Computed values

With HSE06, we obtain for H_i near the Si3N4/Al0.25Ga0.75N interface, both polar faces of Al0.25Ga0.75N (1.4 Å into the amorphous Si3N4 from interface 1, the metal face, (0001), of Al0.25Ga0.75N against Si3N4, bonded to 1 N at charge +1, bonded to 1 Si at charge -1) (remark: one site in one model; one charge is only metastable; the H stays a proton, with its electrons on the stack's own atoms; this method missed its lab check) a vertical level above valence band of Al0.25Ga0.75N (charge 0 to +1) of 2.86 eV, a relaxation energy after the vertical transition (charge 0 to +1) of 1.09 eV and a mass-weighted displacement ΔQ between the charge states (+1/0) of 3.4 amu^½ Å.
Calculations on nitrogen vacancy (V_N) in the vicinity of the Al2O3/Al0.25Ga0.75N(0001) interface (4.0 Å inside Al0.25Ga0.75N from interface 1, where its Ga face (0001) meets Al2O3, site with bonds to 2 Al and 2 Ga) with HSE06 (remark: one site in one model; a metastable level; this method missed its lab check) yield a vertical level above valence band of Al0.25Ga0.75N (charge +2 to +1) of 1.65 eV, a relaxation energy after the vertical transition (charge +2 to +1) of 1.06 eV, a vertical level above valence band of Al0.25Ga0.75N (charge +1 to +2) of -0.35 eV, a relaxation energy after the vertical transition (charge +1 to +2) of 0.94 eV and a mass-weighted displacement ΔQ between the charge states (+2/+1) of 3.6 amu^½ Å.